formula & symmetry & case & method & remark & result \\
\hline
the gas-phase oxidative addition RhCl(PF3)2 + NH3 → RhH(NH2)Cl(PF3)2 & - & - & transition-state theory with Eckart tunneling on PW6B95-D3(BJ)//ωB97X-D3(BJ) & the same calculation in ωB97M-V missed its lab check on rates; may be far slower at low pressure; the pair may be trapped as a complex & log10 of the high-pressure-limit rate constant (cm³ molecule⁻¹ s⁻¹) at 100 °C -22.2; log10 of the high-pressure-limit rate constant (cm³ molecule⁻¹ s⁻¹) at 200 °C -20.4; log10 of the high-pressure-limit rate constant (cm³ molecule⁻¹ s⁻¹) at 300 °C -19.2; log10 of the high-pressure-limit rate constant (cm³ molecule⁻¹ s⁻¹) at 400 °C -18.3 \\
wurtzite-type AlN with calcium substituted on 16.7% and titanium on 16.7% of the cation sites & - & cell and ions relaxed to zero stress, single Al$_{32}$Ca$_{8}$Ti$_{8}$N$_{48}$ SQS cell & DFT (r2SCAN) & the same calculation in r2SCAN+rVV10 missed its lab check & ε$_{∞}$ perpendicular to c 5.14; out-of-plane optical dielectric constant (parallel to c) 5.33 \\
free-standing Hf$_{0.5}$Zr$_{0.5}$O$_{2}$ slab (parent phase: tetragonal P42/nmc, orientation: (110), cation layers: 6) & - & indices based on a 3.6 × 3.6 × 5.2 Å unit cell, layered Hf/Zr ordering, 2 adsorbed HF per face, 26 Å² surface cell & r2SCAN+rVV10 & the same calculation in HSE06 missed its lab check; it may have no barrier to the lower form; sensitive to the arrangement of H; only metastable; the k-mesh can miss a band edge & E$_{vac}$ − E$_{VBM}$(bulk) averaged over both surfaces 7.55 eV \\
wurtzite GaN & P63mc & P on N's site, charge 0, atom: P with 4 Ga at 2.20 to 2.21 Å, part of the defect & r2SCAN ΔSCF & such values missed their lab check, which had only other elements & P 2p core-level shift with respect to P_Ga in the +2 charge state -6.15 eV; initial-state P 2p binding-energy shift with respect to the P_Ga defect with charge +2 -5.71 eV; final-state component of the P 2p CLS (vs. P_Ga with q = +2) -0.44 eV \\
gas-phase reaction AlH3 + H2S → AlH2(SH) + H2 & - & - & transition-state theory on CCSD(T)//PBE0-D3(BJ) & not checked against measurements; the barrier from the reactants' complex may be much higher & log10 of the pseudo-first-order rate constant in s⁻¹ at 100 Pa of co-reactant and 200 °C 2.6; log10 of the pseudo-first-order rate constant in s⁻¹ at 100 Pa of co-reactant and 300 °C 2.8; log10 of the pseudo-first-order rate constant in s⁻¹ at 100 Pa of co-reactant and 400 °C 3.0 \\
wurtzite AlN with B on 16.7% of the cation sites & - & (0001) film at +2% biaxial strain, one quasi-random Al40B8N48 cell & r2SCAN+rVV10 & - & volume per cation 19.63 Å^3; lattice parameter ratio c/a 1.554; mean dimensionless internal parameter, u 0.3858; average in-plane stress (positive = tensile, negative = compressive) 9.4 GPa \\
InGaZnO$_{4}$ (amorphous, quench rate = 270 K/ps) & - & Zn atom (bonded to 5 O; 3.30 Å from the defect) at an O vacancy holding one H (charge -1; as H on metal; the missing O was bonded to 1 In, 1 Ga and 2 Zn; nearest metals Ga at 1.9 Å, Zn at 2.1 Å, In at 2.3 Å, Ga at 2.4 Å and Zn at 2.5 Å) & DFT (r2SCAN) & not checked against measurements; a learned potential made the glass; metals trap two of the electrons, and in HSE06 such forms are almost never as stable as charge +1; without the cell's charged background, about 0.2 eV higher per unit of positive charge; with the core hole its sign may differ & initial-state contribution to the Zn 1s binding energy shift from the average over Zn atoms in the defect-free film -0.17 eV; initial-state Zn 1s core-level shift (CLS) from the same atom's binding energy in the pristine structure 0.15 eV \\
a-HfO$_{2}$ with an OH site density of 6.7 sites/nm² & - & reaction O-H* + Hf(MeCp)2Me(OMe) → O-Hf(MeCp)2Me* + MeOH (Hf(MeCp)2Me(OMe) = methoxo(methyl)bis(methylcyclopentadienyl)hafnium) at a full inhibitor layer of aniline (bound by aniline + OH* → C6H6N* + H2O; 4.2 per nm²), cell footprint 1.19 nm², gas pressure set to 10 Pa & transition-state theory on optB88-vdW//r2SCAN+rVV10 & not checked against measurements; a surface atom is drawn up, over an unknown barrier; from a constrained structure, not a true saddle; one patch of a glass that a learned potential made; with estimated vibrations & log10 of the rate constant from the adsorbed state in s⁻¹ at 250 °C -22.5 \\
gas-phase reaction WO2HBr → WO2 + HBr & - & - & r2SCAN-D4//PBE0-D3(BJ) & not checked against measurements; the saddle lies below the separated products & ΔH‡ (298 K), one step 322.1 kJ/mol \\
Ti(CH$_{3}$)Cl$_{3}$* on Si-terminated C54-TiSi$_{2}$(111) & - & - & rev-vdW-DF2 & some starts fell apart, so it may be short-lived & shortest adsorbate-to-substrate Ti–Si bond distance 2.71 angstrom; shortest Ti(adsorbate)–Ti(surface) bond length 2.75 angstrom; shortest adsorbate-to-substrate C–Si bond distance 1.96 angstrom; shortest adsorbate-to-substrate Cl–Si bond distance 2.33 angstrom; r(Ti–C) within the adsorbate 2.61 angstrom; longest intra-adsorbate C-H bond length 1.11 angstrom \\
an extra Al atom in amorphous W2N & - & relaxed from the largest voids, mean over sites & DFT (r2SCAN) & a learned potential made the glass & Q$_{B}$(Al) at the TS of the lowest-E$_{a}$ hop 2.10 e; atoms-in-molecules (AIM) volume of Al at the saddle of the easiest diffusion jump 5.4 Å^3; magnetic moment of Al at the saddle point of the lowest-barrier hop 0.0 μ_B; distance between Al and the closest neighboring atom at the saddle point of the lowest-barrier jump 1.88 angstrom \\
β-Ga$_{2}$O$_{3}$ & #12 & O-site C neighboring Ga-site Ca, 0 charge state, on 6-fold gallium and 3-fold oxygen sites, in C1 symmetry & PBEsol at r2SCAN's lattice & - & carbon–oxygen bond distance in the defect center 1.409 angstrom \\